First-principles data

Within HISS, MoN<sub>3</sub>Ta<sub>2</sub> in Pmc2<sub>1</sub> is found to have a calculated band gap of 0.0 eV.
Within r2SCAN+D3(BJ), a two-dimensional crystal of Bi<sub>2</sub>In<sub>2</sub>Sb<sub>2</sub>Te<sub>9</sub> in Cm (2 layers) is found to have a mean distance to the nearest neighbour of 2.986 Å, a height between the outermost atoms of 17.78 Å and a mean spacing of the layers of 10.36 Å.
Within r2SCAN meta-GGA, the (1 0 0) surface of HgSe in Pmmn (10.8 Å film) (remark: doubtful: it includes the strain energy of another functional's geometry) is found to have a surface energy of 0.2 J/m2.
A substitutional zirconium impurity at the tungsten site (11-fold site) in Al<sub>3</sub>W in C2/m (12.5% Zr) was studied in HSE06 hybrid DFT, where its density of states within about 0.4 eV of the Fermi level equals 0.193 states/eV per atom.